Simulation summary

r²SCAN predicts that lithium titanium aluminum silicide (Li8TiAl7Si8) in F-43m has a magnetic moment of 0.04 μB per atom.
r²SCAN predicts that yttrium indium titanium oxide (YInTiO5) in C2/c has a magnetic moment of 0.00 μB per atom.
r²SCAN gives lithium niobium oxide (Li5Nb2O8) in P1 (remark: the magnetic order is undecided) a magnetic moment of 0.07 μB per atom.
r²SCAN gives lithium aluminum hydride (LiAlH4) in P2/c a magnetic moment of 0.00 μB per atom.
r²SCAN predicts that Ca4SiO2 in P4mm (remark: the magnetic order is undecided) has a magnetic moment of 0.02 μB per atom.
r²SCAN gives cadmium scandium oxide (Cd2Sc2O5) in Cmcm a magnetic moment of 0.00 μB per atom.
r²SCAN+rVV10 predicts that Ni2Zr(CN2)N2 in R-3m has a magnetic moment of 0.00 μB per atom.
r²SCAN predicts that lithium nitride (Li5N) in R-3m has a magnetic moment of 0.00 μB per atom.
r²SCAN predicts that LaMn6Te8 in Fm-3m (remark: the magnetic order is undecided) has a magnetic moment of 1.27 μB per atom.
r²SCAN+rVV10 gives MnWSiS6 in P2_1/c a magnetic moment of 0.00 μB per atom.
r²SCAN predicts that indium iridium oxide (InIrO) in P-1 (remark: the magnetic order is undecided) has a magnetic moment of 0.02 μB per atom.
r²SCAN gives MnOs4Ga intermetallic in P-3m1 a magnetic moment of 0.00 μB per atom.
r²SCAN predicts that MnIn intermetallic in P4/mmm has a magnetic moment of 0.00 μB per atom.
r²SCAN predicts that InZr2SiN5 in P4/nmm has a magnetic moment of 0.00 μB per atom.
r²SCAN gives scandium nickel phosphide (ScNi4P2) in R-3m a magnetic moment of 0.00 μB per atom.
HSE06 predicts that beryllium aluminum oxide (Be6Al2O9) in P31m has a magnetic moment of 0.00 μB per atom.
r²SCAN predicts that lithium palladium sulfide (Li2PdS2) in Immm has a magnetic moment of 0.00 μB per atom.
HSE06 gives Cr2Mo4O9 in P-3c1 a magnetic moment of 0.00 μB per atom.
r²SCAN predicts that TaSn in Pmma has a magnetic moment of 0.00 μB per atom.
r²SCAN+rVV10 gives Ge2S3 in Cmcm a magnetic moment of 0.00 μB per atom.
r²SCAN gives iron palladium phosphide (FePdP) in Pnma a magnetic moment of 0.00 μB per atom.
r²SCAN gives NaMgScWO6 in R3 a magnetic moment of 0.00 μB per atom.
r²SCAN gives copper titanium oxide (Cu2TiO5) in C2/c a magnetic moment of 0.00 μB per atom.
r²SCAN gives MgMo2CN2 in R-3m a magnetic moment of 0.00 μB per atom.